DFT results

| formula | space group | system | method | remark | result |
|---|---|---|---|---|---|
| clean copper (111) surface | - | ordered monolayer of the carboxylic acid C7HF5O2 (R-COOH → RCOO* + ½ H2, R = pentafluorophenyl), grafting density 3.04 molecules/nm², 1 per simulation cell | r2SCAN+rVV10 on rev-vdW-DF2 geometries | this kind of calculation missed its lab check; such changes were mostly too negative | work-function modification Δϕ due to the coating -0.01 eV |
| zinc-blende AlAs | F$\bar{4}$3m | interstitial Si (Si$_{\mathrm{i}}$) | DD-RSH-CAM | a lower state may be missing; a charge may not be stable; this method missed its lab check | (-2/-1) charge transition level above the VBM 2.12 eV; (-2/-1) charge transition level below the CBM 0.11 eV |
| InGaZnO$_{4}$ (amorphous) | - | 14 O atoms (those within 4 Å of the defect) at an O vacancy (charge 0; the missing O was bonded to 2 In, 1 Ga and 1 Zn; nearest metals In at 1.8 Å, Zn at 1.9 Å, Ga at 2.2 Å, In at 2.7 Å and Zn at 3.2 Å) | r2SCAN meta-GGA | not checked against measurements; a learned potential made the glass | average initial-state O 1s core-level binding energy shift relative to the same atoms in the defect-free structure 0.03 eV |
| interstitial H in amorphous In-Zn-O with an In/Zn atomic ratio of 1/3 | - | 153-atom cell, configuration 1 | r2SCAN + transition-state theory | a learned potential made the glass; not checked against measurements | D$_{H}$/D$_{D}$ at 100 °C 1.8; D$_{H}$/D$_{D}$ at 200 °C 1.7; D$_{H}$/D$_{D}$ at 300 °C 1.6; D$_{H}$/D$_{D}$ at 400 °C 1.5 |
| thermal ALD of NiAl on Al/Ni-terminated NiAl(110) from Ni(CH2CHCH2)Cp, then AlH3(N(CH3)3) | - | doses: 10 Pa for 2 s then 100 Pa for 10 s, with 5 s purges | a mean-field microkinetic model on RPBE//rev-vdW-DF2 (worse than guessing on published processes) | this model missed its lab check; the model has no sink for the precursor's carbon, so any that stays limits growth; the cycles deposit an excess of the co-reactant's metal; the co-reactant alone keeps depositing its own metal | net Al atom uptake per ALD cycle at 400 °C 1.1e+07 atoms/nm²; net Ni atom uptake per ALD cycle at 400 °C 0.00 atoms/nm² |
| Ge$_{3}$Ti$_{5}$ | P6$_{3}$/mcm | geometry optimized at the r²SCAN level | r2SCAN meta-GGA | - | ballistic-limit conductance per cross-sectional area, current crossing the (0001) plane 0.380 ×10¹⁵ S/m²; ballistic-limit conductance per cross-sectional area, current crossing the (10$\bar{1}$0) plane 0.263 ×10¹⁵ S/m²; ballistic-limit conductance per cross-sectional area, current crossing the (11$\bar{2}$0) plane 0.263 ×10¹⁵ S/m²; ballistic-limit conductance per cross-sectional area, current crossing the (10$\bar{1}$1) plane 0.355 ×10¹⁵ S/m² |
| C vacancy (V_C) near the interface of SiO$_{2}$ with the polar basal faces of 4H-SiC | - | C-terminated (000$\bar{1}$) 4H-SiC/SiO$_{2}$ interface 2, site 5.8 Å from it on the 4H-SiC side, bonded to 4 Si | HSE06 hybrid DFT | one site in one model | net magnetic moment (spin only) in charge state -2 0.00 μ_B; shortest Si-Si distance across the vacancy in charge state -2 2.44 Å |
| amorphous TiO$_{2}$ with 4.1×10¹⁴ OH/cm² | - | reaction O-H* + Ti(NMe2)4 → O-Ti(NMe2)3* + HNMe2 (Ti(NMe2)4 = tetrakis(dimethylamido)titanium) at a full inhibitor layer of (dimethylamino)trimethylsilane (bound by SiMe3(NMe2) + H* → SiC3H9* + C2H7N; 3.4 per nm²), less one molecule per cell,, in-plane cell area 1.46 nm² | optB88-vdW//r2SCAN+rVV10 | not checked against measurements; one patch of a glass that a learned potential made | transition-state energy referenced to the reactants at infinite separation -1.14 eV; ΔE$_{r}$ for forming the adsorbed products from the non-interacting reactants -1.86 eV; E(separated products) − E(separated reactants) -1.60 eV |
| unpassivated silicon (100) in the p(2×2) tilted-dimer structure | - | C atom (bonded to 2 O and C, and to Si of the surface) of intact adsorbed acetic acid, coverage 0.85 × 10¹⁴ cm⁻² | r2SCAN ΔSCF on r2SCAN+rVV10 geometries | not checked against measurements | C 1s CLS vs. the C site with 2 O and one C as bonded neighbors in gas-phase AcOH -3.57 eV; initial-state C 1s CLS vs. C with 2 O and one C as nearest neighbors in AcOH vapor -0.04 eV; core-hole screening contribution to the C 1s binding energy shift with respect to C bound to 2 O and another C in gaseous AcOH -3.53 eV |
| otherwise clean GaAs(001)-c(4×4)β | - | reaction CH3* → CH3(g) (desorption of a radical) at a surface As atom, a neighbouring As bears nothing, the dimer is the middle one of its block, 1.28 nm² cell | r2SCAN+rVV10 | not checked against measurements | desorption energy (E$_{des}$) 1.17 eV |
| decomposition of adsorbed CH$_{2}$C(O)CHC(C)O to adsorbed CH$_{2}$C(O)CHCO and adsorbed atomic carbon on the Ru(0001) surface | - | - | harmonic transition-state theory on optB88-vdW//rev-vdW-DF2 | the same calculation in rev-vdW-DF2 missed its lab check on barriers | log10(k$_{1}$/s⁻¹), forward step, T = 200 °C 5.5; log10(k$_{1}$/s⁻¹), forward step, T = 300 °C 7.0; log10(k$_{1}$/s⁻¹), forward step, T = 400 °C 8.0; log10 k$_{b}$ (s⁻¹ per site, unit coverages) at 300 °C 2.6 |
| freestanding HfO$_{2}$ membrane with (110) faces and 5 cation layers, derived from the tetragonal P42/nmc polymorph | - | indices in the a, b, c = 3.6, 3.6, 5.2 Å setting, adsorbate-free, no symmetry breaking allowed | r2SCAN+rVV10 | not checked against measurements; keeps its phase only while its symmetry is held | cation sublattice layer spacing L1–L2 (L1 at the surface, both faces averaged) 2.583 Å; cation sublattice layer spacing L2–L3 (L1 at the surface, both faces averaged) 2.552 Å |
| [Fe(C$_{5}$H$_{7}$O$_{2}$)(OH)(H$_{2}$O)$_{3}$]⁺(aq) | - | octahedral, sextet, ligand bound by 2 carbonyl O; ligand, in any protonation state: acetylacetonate | ωB97M-V/SMD//B3LYP-D4 with no outer waters | - | lowest Wiberg bond order from Fe to the ligand's carbonyl O 0.26; highest Wiberg bond order from Fe to the ligand's carbonyl O 0.34; bond order between iron and coordinated OH⁻ from Wiberg analysis 0.60; lowest Fe–OH2 Wiberg bond index 0.17; largest Fe–water Wiberg bond order 0.19 |
| gas-phase dissociation 4-NCC6H4NH2⁻ → C7H5N2⁻ (SMILES N#Cc1ccc([NH])cc1) + H | - | parent molecule: 4-aminobenzonitrile | ωB97M-V//ωB97X-D3(BJ) | not checked against measurements; more diffuse functions might bind the anion more; the ion is at best metastable; a dipole-bound anion wouldn't show in this basis | 0 K dissociation energy 1.31 eV |
| gas-phase dissociative electron attachment e⁻ + InH2(NEt2) → InH(NEt2)⁻ + H | - | - | B2GP-PLYP-D3(BJ)//ωB97X-D3(BJ) | not checked against measurements | thermochemical reaction threshold ΔE(0 K) 1.31 eV |
| gas-phase reaction WO2Br → WOBr + O | - | - | rev-vdW-DF2//PBE0-D3(BJ) | not checked against measurements | ΔH_298K of reaction 744.7 kJ mol⁻¹ |